Simulation summary

compound & system & functional & density ρ [g/cc] & mean nearest-neighbour distance [Å] & minimum first-shell coordination distance d_min of Pd [Å] & d_max from Pd to its first coordination shell [Å] & εzz (z normal to the (001) plane) [%] \\
\hline
half-Heusler YPdSb & -2.4% biaxial strain in the (001) plane & r2SCAN & 7.599 & 2.825 & 2.825 & 2.825 & 2.249 \\